Calculated properties

PBEsol ΔSCF on r2SCAN+rVV10 geometries gives a Si atom (bonded to 3 H) of intact adsorbed SiH2 on hydrogen-passivated Si(100)-2×1 surface with a single H on every dimer atom (0.85 nm⁻² coverage) (remark: its lab check passed, but had no case like this; at best metastable, as a reacted form is lower) a core-level Si 2p3/2 binding energy (from the vacuum level of the adsorbate-free surface, calibrated to one measured line) of 104.27 eV and a core-level Si 2p3/2 binding-energy shift (relative to the substrate's own line) of 0.28 eV.